Relaxed structures from a DFT study of an O vacancy near the interface of orthorhombic HfO2(100) on amorphous SiO2

They can include metastable forms and reference structures, such as a clean host or a free molecule. Learned potentials proposed many of the starting structures, and made any amorphous part.

A reaction's end (HHf50O173Si37, charge +1), relaxed in HSE06:
261
Lattice="11.2608 0 0 0.0512 11.2991 0 0 0 25.829" pbc="T T T"
O 11.17 10.21 0.028
O 6.727 1.058 0.107
O 2.861 6.006 0.101
O 4.924 7.655 0.218
O 9.275 1.875 0.256
O 0.345 6.748 0.287
O 7.232 8.838 0.285
O 4.873 4.139 0.42
O 2.449 10.92 0.382
Hf 2.401 1.821 0.936
Hf 9.075 4.086 0.929
Hf 1.087 4.949 0.946
Hf 3.538 9.291 1.09
Hf 11.248 8.55 1.166
Hf 5.885 2.772 1.327
Hf 4.599 5.875 1.252
Hf 6.804 10.688 1.25
Hf 10.421 0.589 1.418
Hf 8.191 7.353 1.391
O 4.225 1.586 1.784
O 10.863 3.686 1.842
O 8.752 10.687 1.754
O 6.534 6.172 1.872
O 1.845 8.411 1.896
O 0.933 1.072 2.447
O 7.664 3.306 2.4
O 2.01 3.368 2.442
O 5.324 10.04 2.409
O 9.886 7.883 2.538
O 3.199 5.545 2.626
O 8.842 5.571 2.577
O 6.465 1.004 2.708
O 4.144 7.865 2.65
O 10.991 10.168 2.665
O 0.711 6.104 2.94
O 5.289 3.961 3.037
O 7.484 8.595 3.006
O 3.015 10.665 3.02
O 9.761 1.609 3.1
Hf 4.592 0.494 3.59
Hf 0.255 2.815 3.599
Hf 7.016 5.072 3.625
Hf 2.406 7.273 3.6
Hf 9.231 9.633 3.695
Hf 7.918 1.788 4.004
Hf 3.419 4.034 3.994
Hf 10.254 6.255 4.005
Hf 5.632 8.535 3.957
Hf 1.254 10.812 3.967
O 3.481 1.941 4.468
O 10.301 4.202 4.529
O 5.8 6.475 4.49
O 1.254 8.729 4.512
O 8.066 11.037 4.528
O 0.504 1.26 5.018
O 7.274 3.535 5.047
O 9.532 8.049 5.045
O 5.043 10.297 5.018
O 2.74 5.778 5.1
O 1.667 3.513 5.224
O 8.429 5.784 5.215
O 10.668 10.314 5.247
O 6.151 1.276 5.306
O 3.929 8.027 5.256
O 4.651 4.228 5.724
O 0.169 6.487 5.728
O 6.919 8.771 5.693
O 2.448 11.022 5.722
O 9.123 2.001 5.756
Hf 0.064 8.571 6.249
Hf 2.286 1.764 6.257
Hf 9.058 4.048 6.274
Hf 4.551 6.293 6.259
Hf 6.816 10.828 6.26
Hf 10.31 0.598 6.589
Hf 5.829 2.844 6.644
Hf 1.346 5.087 6.644
Hf 8.078 7.374 6.585
Hf 3.627 9.612 6.601
O 6.389 6.19 7.13
O 1.898 8.496 7.148
O 4.097 1.731 7.195
O 10.877 3.947 7.189
O 8.629 10.765 7.171
O 0.81 1.114 7.592
O 9.85 7.909 7.64
O 5.379 10.184 7.642
O 7.594 3.414 7.714
O 3.13 5.617 7.681
O 8.743 5.641 7.848
O 10.988 10.149 7.806
O 1.959 3.357 7.934
O 4.248 7.924 7.864
O 6.482 1.139 7.953
O 7.488 8.503 8.349
O 9.72 1.727 8.425
O 5.237 3.923 8.431
O 0.752 6.219 8.359
O 3.052 10.758 8.374
Hf 4.703 0.614 8.934
Hf 0.156 2.835 8.92
Hf 6.915 5.178 8.902
Hf 2.48 7.369 8.859
Hf 9.176 9.678 8.86
Hf 1.201 10.763 9.131
Hf 10.161 6.371 9.185
Hf 7.876 1.899 9.334
Hf 3.419 3.982 9.313
Hf 5.668 8.65 9.28
O 5.655 6.55 9.706
O 1.212 8.709 9.676
O 10.328 4.316 9.899
O 8.225 11.204 9.944
O 3.49 1.925 9.976
O 0.596 1.188 10.119
O 9.567 8.105 10.236
O 5.136 10.411 10.235
O 2.687 5.761 10.252
O 10.65 10.318 10.335
O 7.27 3.69 10.423
O 8.381 5.922 10.406
O 6.145 1.44 10.608
O 1.584 3.483 10.637
O 3.849 8.132 10.553
O 4.606 4.269 11.049
O 6.964 8.907 10.962
O 9.111 2.197 11.144
O 11.265 6.496 11.075
O 2.259 10.802 11.126
Hf 4.427 6.344 11.425
Hf 0.111 8.624 11.421
Hf 2.145 1.522 11.511
Hf 9.014 4.235 11.518
Hf 9.957 0.416 11.644
Hf 6.698 10.92 11.647
Hf 1.207 5.128 11.788
Hf 8.181 7.519 11.829
Hf 5.894 3.04 12.096
O 6.341 6.316 12.159
Hf 3.314 9.449 12.292
O 1.774 8.223 12.353
O 8.439 11.047 12.549
O 0.287 1.487 12.651
O 10.781 3.954 12.699
O 2.863 5.824 12.811
O 9.86 8.142 12.89
O 10.958 10.287 12.891
O 3.458 1.086 12.961
O 8.759 5.789 12.993
O 6.066 1.266 13.113
O 5.116 10.37 13.051
O 7.468 3.78 13.23
O 4.56 7.641 13.202
O 1.851 3.37 13.342
O 7.241 8.226 13.535
Si 0.266 2.8 13.602
O 4.549 3.506 13.565
Si 6.068 7.171 13.576
Si 4.759 0.527 13.764
O 0.768 5.947 13.938
Si 10.275 9.296 13.979
Si 7.8 5.131 14.151
H 0.085 6.586 14.167
O 2.675 9.914 14.155
Si 2.358 6.232 14.345
Si 3.188 3.579 14.379
O 6.458 5.963 14.622
O 0.276 8.697 14.804
O 9.134 9.671 15.05
O 2.942 4.98 15.165
O 2.523 7.54 15.231
Si 1.834 9.028 15.184
O 4.749 0.696 15.39
O 2.905 2.423 15.464
O 8.704 5.022 15.486
Si 11.106 1.992 15.817
O 0.301 0.439 15.866
O 9.524 1.982 16.2
Si 4.129 1.869 16.358
O 9.399 7.447 16.395
O 5.105 3.167 16.535
Si 9.102 9.041 16.558
Si 9.363 5.87 16.719
O 1.695 9.693 16.668
O 0.642 2.909 16.894
O 10.831 5.245 16.984
Si 0.45 10.65 17.089
O 7.671 9.231 17.327
O 10.327 9.803 17.311
O 7.52 3.105 17.354
Si 8.838 2.267 17.65
Si 6.061 3.598 17.771
O 3.664 1.447 17.854
Si 11.188 3.951 17.912
O 8.631 5.609 18.112
O 6.102 5.175 18.167
O 0.626 0.219 18.441
O 8.468 0.916 18.44
O 9.893 3.16 18.494
Si 7.016 8.984 18.82
O 5.575 2.742 19.046
Si 7.332 5.874 19.005
O 5.411 9.061 19.143
O 0.831 4.361 19.162
O 7.325 7.46 19.215
Si 4.244 1.872 19.328
O 1.328 6.909 19.601
O 0.711 9.422 19.825
O 7.71 10.083 19.776
Si 8.505 0.152 19.867
Si 0.338 10.971 19.934
O 4.659 0.532 20.094
Si 1.222 5.443 20.277
O 10.052 11.101 20.279
O 3.312 2.693 20.381
O 7.471 5.173 20.442
Si 1.549 8.245 20.487
O 3.102 8.684 20.478
Si 4.703 8.784 20.597
O 2.668 5.128 20.889
O 7.954 1.118 21.021
O 1.079 0.45 21.086
O 5.107 4.379 21.213
O 5.258 7.446 21.322
Si 3.591 3.936 21.418
O 0.206 5.517 21.546
Si 4.712 0.192 21.678
Si 6.599 4.678 21.707
O 5.107 9.928 21.673
O 0.896 7.991 21.955
Si 7.274 1.734 22.323
O 7.263 3.334 22.272
O 3.31 0.445 22.385
O 5.796 1.103 22.447
Si 1.733 0.661 22.534
Si 0.407 6.634 22.721
O 6.497 5.8 22.868
Si 5.476 7.056 22.88
O 3.368 3.701 23.012
O 1.417 2.131 23.131
O 4.081 6.75 23.613
O 10.329 6.698 23.621
O 1.255 10.882 23.636
O 8.104 1.402 23.688
O 1.606 6.31 23.738
O 6.179 8.255 23.735
Si 2.525 2.853 24.11
Si 2.8 6.984 24.607
O 3.332 1.754 24.951
Si 7.915 1.898 25.195
Si 10.143 6.402 25.221
O 2.633 8.494 25.157
Si 5.864 8.688 25.235
Si 1.152 11.054 25.22
O 1.87 3.565 25.476
O 10.638 4.762 25.498
O 7.424 3.391 25.584
O 5.195 10.107 25.633
O 0.589 1.217 25.749
O 8.601 5.859 25.799
O 9.641 7.945 25.817
